According to one-shot HSE06 on r2SCAN+rVV10 orbitals and geometries, a c-ZrO$_2$ (100) slab in vacuum (Fm-3m, 5 cation layers) (bare slab, symmetry preserved) (remark: not checked against measurements; keeps its phase only while its symmetry is held) has a γ$_{surf}$ (mean of both faces) of 1.68 J m-2 and a total energy relative to the bulk m-phase (P21/c) of 716.1 meV per cation.